Simulation summary

SnGeSb4Te8 (P1) by PBE => formation energy -0.1 eV atom⁻¹
LiInSe2 (P3m1) by PBE+D3(BJ) => formation energy -0.8 eV atom⁻¹
Ga4PAs2Sb (R3m) by SevenNet-l3i5 (machine-learned potential) => formation energy -0.3 eV atom⁻¹
YSc2In2N5 (R3m) by MACE-MPA-0 (machine-learned potential) => formation energy -1.0 eV atom⁻¹
Ba2HgAl2O6 (R-3m) by PBE+D3 => formation energy -2.2 eV atom⁻¹
HfZrF8 (C222) by PET-MAD-S 1.6+D3(BJ) (machine-learned potential) => formation energy -4.0 eV atom⁻¹
MgZnCl4 (P2/m) by SevenNet-0+D3(BJ) (machine-learned potential) => formation energy -1.6 eV atom⁻¹
TaMo2ReS8 (P-6m2) by PET-OMat-S (machine-learned potential) (remark: doubtful: it includes the strain energy of another functional's geometry) => formation energy -0.7 eV atom⁻¹
PtNi3SiGe3 (Pm) by r2SCAN => formation energy -0.4 eV atom⁻¹
Sn2S3Se (P21/m) by PBE+D3(BJ) => formation energy -0.5 eV atom⁻¹
GaSbPAs (R3m) by r2SCAN => formation energy 0.0 eV atom⁻¹
ZrSi3O8 (P3m1) by MACE-MPA-0+D3(BJ) (machine-learned potential) => formation energy -2.9 eV atom⁻¹
Al2B2N3As (Pmm2) by r2SCAN (remark: doubtful: it includes the strain energy of another functional's geometry) => formation energy -0.1 eV atom⁻¹
LuInN2 (P4/mmm) by PBEsol => formation energy -0.8 eV atom⁻¹
AlGaP2 (F-43m) by r2SCAN (remark: doubtful: it includes the strain energy of another functional's geometry) => formation energy -0.6 eV atom⁻¹
Ga2SbAs (Pmn21) by PBEsol+D3(BJ) => formation energy -0.2 eV atom⁻¹
CSi9 (Cm) by optB88-vdW (remark: doubtful: it includes the strain energy of another functional's geometry) => formation energy 0.1 eV atom⁻¹
LiAuTa2O6 (R3) by PBE => formation energy -2.2 eV atom⁻¹
SnS2 (I-42d) by PET-MAD-S 1.6+D3(BJ) (machine-learned potential) => formation energy -0.5 eV atom⁻¹; vs experiment: SnS2 (berndtite, P-3m1): formation enthalpy = -40 kcal/mol, or -0.578 eV/atom
Mo2WN3 (P-6m2) by r2SCAN => formation energy -0.4 eV atom⁻¹
Mg4PbP2Bi2 (P4/mmm) by PBEsol => formation energy -0.2 eV atom⁻¹
HfVN2 (P4/mmm), spins ferromagnetic by PBEsol => formation energy -1.5 eV atom⁻¹
LiAuCu (Imma) by PBE => formation energy -0.3 eV atom⁻¹
HfMoN2 (P-6m2) by optB88-vdW => formation energy -1.0 eV atom⁻¹